Calculated properties

single Al atom adsorbed on the bare (-111) surface of monoclinic ZrO2 by transition-state theory on PBEsol with r²SCAN+rVV10's prefactor (remark: the same calculation in r2SCAN+rVV10 missed its lab check on barriers) => Γ_hop per path in the second easiest direction at 25 °C 1.2e-06 s⁻¹, Γ_hop per path in the second easiest direction at 100 °C 0.0078 s⁻¹, Γ_hop per path in the second easiest direction at 250 °C 180 s⁻¹, Γ_hop per path in the second easiest direction at 400 °C 47000 s⁻¹
single P atom adsorbed on W(100) by transition-state theory on RPBE with r²SCAN+rVV10's prefactor (remark: the same calculation in r2SCAN+rVV10 missed its lab check on barriers) => Γ_hop per path in the second easiest direction at 25 °C 4.8e-16 s⁻¹, Γ_hop per path in the second easiest direction at 100 °C 2.3e-10 s⁻¹, Γ_hop per path in the second easiest direction at 250 °C 0.00066 s⁻¹, Γ_hop per path in the second easiest direction at 400 °C 2.6 s⁻¹
a single Ga adatom on bare InAs(110) by transition-state theory on r²SCAN+rVV10 (remark: this method missed its lab check on barriers) => Γ_hop per path in the second easiest direction at 25 °C 22000 s⁻¹, Γ_hop per path in the second easiest direction at 100 °C 840000 s⁻¹, Γ_hop per path in the second easiest direction at 250 °C 5.5e+07 s⁻¹, Γ_hop per path in the second easiest direction at 400 °C 5.5e+08 s⁻¹
single Zn atom adsorbed on Cu(110) by transition-state theory on r²SCAN+rVV10 (remark: this method missed its lab check on barriers) => Γ_hop per path in the second easiest direction at 25 °C 0.31 s⁻¹, Γ_hop per path in the second easiest direction at 100 °C 140 s⁻¹, Γ_hop per path in the second easiest direction at 250 °C 150000 s⁻¹, Γ_hop per path in the second easiest direction at 400 °C 7.3e+06 s⁻¹